First-principles data

Crystal	Space group	System	Method	Remark	Result
zinc-blende SiGe	F-43m	Ni on Si's site, an ordered alloy, charge +1, spin 1/2, about C3v symmetry, nucleus: Si with 4 Ge at 2.40 Å, 7.86 Å from the atom with the most spin, mean of 3 alike	DFT-HSE06	sensitive to the k-mesh	spin density integrated over the atom's Voronoi cell 0.006 electrons; p-projected spin magnetization within the atom's PAW sphere 0.003 electrons
free sheet of graphene	-	recoil ejection of C from the surface, kick 25° from the outward normal at a random open azimuth to the C atom, which has 3 C-C bonds to the surface and is outermost, 3.91 nm² cell at 0 K	r2SCAN molecular dynamics	not checked against measurements	outward kinetic energy of escaped carbon (estimated, 22.07 eV recoil) 1.79 eV; outward kinetic energy of escaped carbon (estimated, 24.07 eV recoil) 4.00 eV